First-principles data

amorphous SiO2 with 4.1 OH per nm², band of the Si-O stretch of O bonded to Hf and Si (mixed with the Si-O stretch of OH bonded to Si; the lower in wavenumber of 2 such; 4 modes per cell) at the reacting site after the step O-H* + (O)2Hf(C5H5)(NMe2)* → (O)3Hf(C5H5)* + HNMe2 (earlier: HfCp(NMe2)3 binds at O-H and loses NMe2 as HNMe2, then the grafted group loses NMe2 as HNMe2 to another O-H), 1.5 nm² cell by PBEsol (remark: one small patch, and a learned potential made the glass; the product may have lower forms) → average interatomic distance in the bonds that stretch 1.626 Å